Calculated properties

karrooite (magnesium dititanate) in Cmcm, orthorhombic, Ta_Mg, 1 in every 6 substituted by r2SCAN meta-GGA (remark: doubtful) -> net spin moment of the cell 1 μB
Li₉NS₃ in Pm3̄m, cubic, N_S[0], 52 atoms per supercell by TASK -> net spin moment of the cell 1 μB, largest spin moment on one atom 0.561 μB
calcium tungstate (CaWO₄) in C2/c, monoclinic, Ta_Ca, 1 in every 4 substituted by HSE06 hybrid DFT (remark: doubtful) -> net spin moment of the cell 0.500 μB, largest spin moment on one atom 0.582 μB
Cd₄Hg₄S₅Te₃ in Pm, monoclinic, Bi_Te (site 1 of 3), 1 in every 6 substituted by SCAN+rVV10 (remark: doubtful: the moment doesn't fit the electron count, so bands are partly filled on this k-mesh) -> net spin moment of the cell 0.651 μB, largest spin moment on one atom 0.116 μB